DFT results

the gas-phase dissociation SiMe(NHMe) → SiMe + NHMe; PBE0-D3(BJ)//ωB97X-D3(BJ) (remark: not checked against measurements); ΔE_diss(0 K) 4.16 eV
the gas-phase dissociation Si(O)H2 → SiH2 + O; ωB97M-V//ωB97X-D3(BJ) (remark: not checked against measurements); ΔE_diss(0 K) 6.19 eV
gas-phase dissociation HNsBu2 → CH3CHNHCH(CH3)CH2CH3 + C2H5, parent molecule: di-sec-butylamine; PBE0-D3(BJ)//ωB97X-D3(BJ) (remark: not checked against measurements); ΔE_diss(0 K) 3.14 eV
dissociation of C5F10O into (CF3)2CFC(O)CF2 and F in the gas phase, parent molecule: perfluoro(3-methyl-2-butanone); PBE0-D3(BJ)//ωB97X-D3(BJ) (remark: not checked against measurements); ΔE_diss(0 K) 4.54 eV
the gas-phase dissociation CHF2CHF2 → CHF2 + CHF2, parent molecule: 1,1,2,2-tetrafluoroethane; r2SCAN-D4//ωB97X-D3(BJ) (remark: not checked against measurements); ΔE_diss(0 K) 3.64 eV
the gas-phase dissociation PH2Et → PHEt + H; B2GP-PLYP-D3(BJ)//ωB97X-D3(BJ) (remark: not checked against measurements); ΔE_diss(0 K) 3.35 eV
dissociation of SnH2F2 into SnH2F and F in the gas phase; ωB97M-V//ωB97X-D3(BJ) (remark: not checked against measurements); ΔE_diss(0 K) 5.03 eV
gas-phase dissociation ZnH(tBu) → Zn(tBu) + H; CCSD(T)//ωB97X-D3(BJ) (remark: not checked against measurements); ΔE_diss(0 K) 3.21 eV
the gas-phase dissociation ZrCl2(OEt) → ZrCl(OEt) + Cl; ωB97M-V//ωB97X-D3(BJ) (remark: not checked against measurements; a ground state's spin is unsure); ΔE_diss(0 K) 5.43 eV
the gas-phase dissociation SiH3(NCO) → SiH2(NCO) + H; ωB97M-V//ωB97X-D3(BJ) (remark: not checked against measurements); ΔE_diss(0 K) 3.93 eV
dissociation of SiCl3I into SiCl3 and I in the gas phase; PBE0-D3(BJ)//ωB97X-D3(BJ) (remark: not checked against measurements); ΔE_diss(0 K) 3.05 eV
reaction MgCl(NH2)(g) → MgCl(g) + NH2(g); CCSD(T)//ωB97X-D3(BJ) (remark: not checked against measurements); ΔE_diss(0 K) 3.59 eV
dissociation of gaseous C2F6 into two CF3 fragments, parent molecule: hexafluoroethane; B2GP-PLYP-D3(BJ)//ωB97X-D3(BJ) (remark: not checked against measurements); ΔE_diss(0 K) 3.99 eV
dissociation of NbFCl4 into NbFCl3 and Cl in the gas phase; r2SCAN-D4//ωB97X-D3(BJ) (remark: not checked against measurements); ΔE_diss(0 K) 3.32 eV
the gas-phase dissociation ZnHCl → ZnCl + H; r2SCAN-D4//ωB97X-D3(BJ) (remark: not checked against measurements); ΔE_diss(0 K) 3.34 eV
the gas-phase dissociation OsOF2 → OsF2 + O; ωB97M-V//ωB97X-D3(BJ) (remark: not checked against measurements); ΔE_diss(0 K) 5.44 eV
gas-phase dissociation Si(NEtMe)(OMe)3 → Si(OMe)3 + NEtMe; ωB97M-V//ωB97X-D3(BJ) (remark: not checked against measurements); ΔE_diss(0 K) 4.44 eV
gas-phase dissociation AlH3(NHMe2) → AlH3 + HNMe2; B2GP-PLYP-D3(BJ)//ωB97X-D3(BJ) (remark: not checked against measurements); ΔE_diss(0 K) 1.35 eV
gas-phase dissociation Cr(acac)2 → Cr(acac) + acac, acac: acetylacetonato; PBE0-D3(BJ)//ωB97X-D3(BJ) (remark: not checked against measurements); ΔE_diss(0 K) 5.32 eV
the gas-phase dissociation InMe(SiH3) → InMe + SiH3; ωB97M-V//ωB97X-D3(BJ) (remark: not checked against measurements); ΔE_diss(0 K) 1.13 eV
dissociation of ZrCl3I into ZrCl3 and I in the gas phase; ωB97M-V//ωB97X-D3(BJ) (remark: not checked against measurements); ΔE_diss(0 K) 3.25 eV
gas-phase dissociation Nb(vinyl)F4 → Nb(vinyl)F3 + F; B2GP-PLYP-D3(BJ)//ωB97X-D3(BJ) (remark: not checked against measurements); ΔE_diss(0 K) 5.36 eV
gas-phase dissociation ZnCl(dmp) → ZnCl + dmp, dmp: 3-dimethylaminopropyl; r2SCAN-D4//ωB97X-D3(BJ) (remark: not checked against measurements); ΔE_diss(0 K) 3.38 eV
gas-phase dissociation YH(OEt)2 → YH(OEt) + OEt; r2SCAN-D4//ωB97X-D3(BJ) (remark: not checked against measurements; a structure keeps a stray imaginary mode); ΔE_diss(0 K) 4.65 eV